| Crystal | Symmetry | Case | measured | Method | Calculated direct band gap [eV] |
|---|---|---|---|---|---|
| Rb2ZrCl6 | R-3 | - | - | DSH | 6.929 |
| Mg2GeO4 | Imma | 16 GPa | Mg2GeO4 (spinel, Fd-3m): optical gap = 5.1 eV (film, spectroscopic ellipsometry) | HSE06 | 5.355 |